Simulation summary

polar o-phase HfO2 (Pca2_1) doped with Al on 6.25% of cation sites, with 1.56% of the O sites vacant for charge compensation and a further 1.56% vacant uncompensated, stress-free, one Hf30Al2O62 SQS, homogeneous ferroelectric reversal, oxygen shifting across the cation planes via the Pbcm phase by LDA (remark: the same calculation in r2SCAN+rVV10 missed its lab check; real films switch at far lower fields) -> forward-switching intrinsic Ec, from the steepest gradient of the energy–polarization path 19.6 MV/cm, intrinsic coercive field for backward switching, from the steepest slope of the energy path 17.3 MV/cm
formation of the MoBr(CO)2⁺/Br⁻ ion pair in electron collisions with free MoBr2(CO)2 molecules by ωB97M-V//ωB97X-D3(BJ) (remark: not checked against measurements; a ground state's spin is unsure) -> reaction threshold energy from thermochemistry at 0 K 7.85 eV
gas-phase reaction IrHF2 → IrF + HF by ωB97M-V//PBE0-D3(BJ) (remark: not checked against measurements; unsure, as CCSD(T) disagrees; spin-orbit coupling is treated only roughly) -> ΔH(298 K) of reaction 198.1 kJ mol⁻¹, ΔG (298 K, 1 bar) 161 kJ mol⁻¹, ΔG (500 K, 1 bar) 136 kJ mol⁻¹, ΔG (700 K, 1 bar) 112 kJ mol⁻¹
GaI⁻ formation by electron attachment to gas-phase GaFI with loss of a neutral fluorine atom by CCSD(T)//ωB97X-D3(BJ) (remark: not checked against measurements) -> reaction threshold energy from thermochemistry at 0 K 2.77 eV
Pd2Si (P-62m), O migration by the interstitial mechanism, at the highest saddle for diffusion along [001], O next to 1 Si by r2SCAN -> O vibrational energy ħω (lowest of three modes, frozen host lattice) 25 meV, O LVM energy (middle of 3 modes, fixed host) 40 meV, vibrational quantum hν of O in a rigid host (stiffest of three modes) 96 meV
platinum monosilicide (Pnma), off-center Cl on Pt's site by RPBE + defect scattering theory (remark: not checked against measurements; the crystal distorts easily, so it may depend on the cell; may depend on the cell's size; another form has nearly the same energy) -> direction-averaged residual resistivity per atomic percent in the dilute limit 52.7 μΩ cm per at.%
gas-phase dissociative electron attachment e⁻ + InH3(NCMe) → InH2(NCMe)⁻ (as loosely held pieces) + H, NCMe: acetonitrile by r2SCAN-D4//ωB97X-D3(BJ) (remark: not checked against measurements) -> reaction threshold energy from thermochemistry at 0 K 1.68 eV
Hf0.5Zr0.5O2:Ti (6.25 cat%) in the monoclinic P21/c phase, +1% biaxial strain relative to the polar phase's (111) plane, lowest-energy orientation for this phase, one Hf15Zr15Ti2O64 SQS cell by r2SCAN+rVV10 (remark: not checked against measurements) -> min(apc, bpc, cpc) 4.915 Å, bpc (apc ≤ bpc ≤ cpc) 5.074 Å, largest of the three pseudocubic cell lengths 5.279 Å